Computed values

Within r2SCAN, the (11-1) surface of Rb4P2S6·6H2O (P21/c) (ending in 4 H (out of RbS2H4) over O, O (out of RbO), Rb, Rb (out of RbO), RbS2 (out of RbS2H4) and H, from the bulk band edges) is found to have an ionization potential of 4.39 eV.
Te on the Zn site (TeZn) in S₂TeZn₃ (Cc) (4a position with (x, y, z) = (0.04, 0.4, 0.03)) was studied in r²SCAN with HSE06 band edges, where its N_unpaired (q = +2) equals 0.00, its N_unpaired (q = +1) equals 1, its N_unpaired (q = 0) equals 0.00, its N_unpaired (q = -1) equals 1 and its N_unpaired (q = -2) equals 0.00.
Interstitial Zn in Mg3ZnO4 (P-43m) (in the growth that favours it most) was studied in r²SCAN with HSE06 band edges, where its formation energy at the VBM for charge state +2 equals -2.70 eV.
Au on Sm's site in Sm3Au3Bi4 (I-43d) (in the growth that favours it most) was studied in r²SCAN+rVV10 with HSE06 band edges (remark: further charges may be stable), where its defect formation energy E^f for a mid-gap Fermi level equals 1.67 eV.
A Te vacancy (VTe) in ordered Mg₀.₇₅Cd₀.₂₅Te (P4̄3m) (in the growth environment that most promotes this defect) was studied in r²SCAN+rVV10 with HSE06 band edges, where its formation energy at the VBM for charge state +2 equals -0.12 eV, its formation energy at the VBM for charge state +1 equals 1.51 eV, its formation energy at the VBM for charge state 0 equals 2.46 eV, its formation energy at the VBM for charge state -1 equals 4.92 eV and its formation energy at the VBM for charge state -2 equals 7.78 eV.
Sm at the Cd position (SmCd) in ordered CdTe₀.₈₇₅Se₀.₁₂₅ (F4̄3m) (16e (0.62, 0.62, 0.62), under optimal growth conditions for forming this defect) was studied in r²SCAN+rVV10 with HSE06 band edges, where its formation energy at the VBM for charge state +1 equals 0.57 eV and its formation energy at the VBM for charge state 0 equals 1.95 eV.
Within HSE06, Ni on Mo's site in MoO3-II (P21/m) is found to have an ε(0/+) − Ev of 0.86 eV, an Ec − ε(0/+) of 2.69 eV, an ε(−/0) − Ev of 1.74 eV, an Ec − ε(−/0) of 1.80 eV, an ε(3−/−) − Ev of 3.36 eV and an Ec − ε(3−/−) of 0.18 eV.
Sb on the Ag site (SbAg) in monoclinic AgS₂Sb (C2/c) (atomic position 4e: 0, 0.49, 0.25) was studied in r²SCAN with HSE06 band edges, where its N_unpaired (q = +2) equals 0.00, its N_unpaired (q = 0) equals 0.00, its N_unpaired (q = -1) equals 1 and its N_unpaired (q = -2) equals 0.00.